| Crystal | Symmetry | Case | Theory | Remark | Result |
|---|---|---|---|---|---|
| (1 1 0) WGeSi surface | I4mm, tetragonal | 11.5 Å thick film | PBE | - | density of states within about 0.2 eV of the Fermi level 0.628 states/eV per atom |
| (0 0 1) rutile-type RhO2 surface | - | 7.7 Å thick film | PBE | - | density of states within about 0.2 eV of the Fermi level 0.895 states/eV per atom |
| (11-20) NbTaCN surface | R3m, rhombohedral | 7.9 Å thick film | PBE | - | density of states within about 0.2 eV of the Fermi level 0.403 states/eV per atom |
| Ni2GeSi | Pmc21 | (010) surface, 5.6 Å film | PBEsol | - | density of states within about 0.2 eV of the Fermi level 0.642 states/eV per atom |
| (1 0 0) WHfTe8 surface | P422, tetragonal | 6.5 Å thick film | PBEsol | - | density of states within about 0.2 eV of the Fermi level 0.734 states/eV per atom |
| (1 0 0) CdSrSi3 surface | I4mm, tetragonal | 4.6 Å thick film | revPBE+D3(BJ) | doubtful | density of states within about 0.2 eV of the Fermi level 0.389 states/eV per atom |
| PtCuAl2 | P21 | (100) surface, 4.7 Å film | PBEsol | - | density of states within about 0.2 eV of the Fermi level 0.344 states/eV per atom |
| (0 1 0) B27 TiSi surface | - | 5.4 Å thick film | PBE | - | density of states within about 0.2 eV of the Fermi level 0.600 states/eV per atom |
| (1 1 0) Al2CuRu surface | Cmme, orthorhombic | 8.6 Å thick film | r2SCAN | - | density of states within about 0.2 eV of the Fermi level 0.477 states/eV per atom |
| (1 0 0) TlNi2S2 surface | I4/mmm, tetragonal | 7.4 Å thick film | r2SCAN | - | density of states within about 0.2 eV of the Fermi level 0.927 states/eV per atom |
| (10-10) TaN surface | P-62m, hexagonal | 7.5 Å thick film | AM05 | - | density of states within about 0.2 eV of the Fermi level 0.364 states/eV per atom |
| (1 1 0) β-AgLi surface | Pm-3m, cubic | 9.0 Å thick film | r2SCAN | doubtful | density of states within about 0.2 eV of the Fermi level 0.305 states/eV per atom |
| B2 PtAl | Pm-3m | (110) surface, 19.7 Å film | WC | - | density of states within about 0.2 eV of the Fermi level 0.348 states/eV per atom |
| AlMnCrSb | P21, monoclinic | - | PBEsol | - | density of states within about 0.2 eV of the Fermi level 0.766 states/eV per atom; spin polarisation near the Fermi level 5.20 %; largest spin moment on one atom 2.084 μB |
| (1 1 0) body-centered cubic Au surface | - | 4.6 Å thick film | WC | - | density of states within about 0.2 eV of the Fermi level 0.316 states/eV per atom |
| (1 1 0) Ni surface | Fm-3m, cubic | 7.3 Å thick film | PBE | - | density of states within about 0.2 eV of the Fermi level 1.742 states/eV per atom; spin polarisation near the Fermi level -82.74 %; largest spin moment on one atom 0.800 μB |
| Al2Ga | C2/m, monoclinic | - | LDA | - | density of states within about 0.2 eV of the Fermi level 0.388 states/eV per atom |
| (10-10) AgYMg surface | P-62m, hexagonal | 19.6 Å thick film | r2SCAN+SOC | - | density of states within about 0.2 eV of the Fermi level 0.878 states/eV per atom |
| Cu3Sn | P63/mmc | (0001) surface, 4.2 Å film | r2SCAN | - | density of states within about 0.2 eV of the Fermi level 0.471 states/eV per atom |
| SnGe | P63mc, hexagonal | - | PBE+D3 | doubtful | density of states within about 0.2 eV of the Fermi level 0.041 states/eV per atom |
| (1 0 0) Ni2LaB2C surface | I4/mmm, tetragonal | 5.7 Å thick film | r2SCAN+rVV10 | - | density of states within about 0.2 eV of the Fermi level 0.511 states/eV per atom |
| (11-20) AlB2-type YB2 surface | - | 11.5 Å thick film | LDA+SOC | - | density of states within about 0.2 eV of the Fermi level 0.386 states/eV per atom |
| (11-20) PdCo surface | R-3m, rhombohedral | 8.0 Å thick film | PBE | - | density of states within about 0.2 eV of the Fermi level 1.250 states/eV per atom; spin polarisation near the Fermi level -77.24 %; largest spin moment on one atom 2.108 μB |
| (0 1 0) MoW surface | Cmmm, orthorhombic | 6.7 Å thick film | PBE | - | density of states within about 0.2 eV of the Fermi level 0.868 states/eV per atom |